LiBa2CuP2 (P-6m2) was studied in r2SCAN+D3(BJ), where its formation energy equals -0.99 eV/atom.
Fe₄CoAl intermetallic (P4/mmm) was studied in HSE06 (remark: doubtful: it includes the strain energy of another functional's geometry), where its formation energy equals -0.17 eV/atom.
Within PBEsol, AuSn2Sb (R-3m) is found to have a formation energy of -0.10 eV/atom.
LaY₆LuSi₈ (lanthanum yttrium lutetium silicide) (Cm) was studied in mBEEF, where its formation energy equals -0.80 eV/atom.
Al₂PSb (Pmc2₁) was studied in PBEsol, where its formation energy equals -0.29 eV/atom.
MoIr₃Al₂ intermetallic (P4/mmm) was studied in LDA (remark: doubtful: it includes the strain energy of another functional's geometry), where its formation energy equals -0.69 eV/atom.
Mn₂Co₂₁B₆ (manganese cobalt boride) (Fm3̄m) was studied in r2SCAN+rVV10 (remark: doubtful: it includes the strain energy of another functional's geometry), where its formation energy equals -0.14 eV/atom.
Within HSE06, In₅Cl₃I₂ (C2/m) is found to have a formation energy of -0.71 eV/atom.
Within r2SCAN+rVV10, V₃Cr₂Ru intermetallic (P4/mmm) is found to have a formation energy of -0.17 eV/atom.
Within LDA, MgHfPt₂Sb₂ (magnesium hafnium platinum antimonide) (I4̄2d) (remark: doubtful: it includes the strain energy of another functional's geometry) is found to have a formation energy of -0.86 eV/atom.
ZnCuCr4Se8 (F-43m) was studied in r2SCAN (remark: doubtful: it includes the strain energy of another functional's geometry), where its formation energy equals -0.77 eV/atom.
CoNi₂Zn intermetallic (I4/mmm) was studied in r2SCAN, where its formation energy equals -0.06 eV/atom.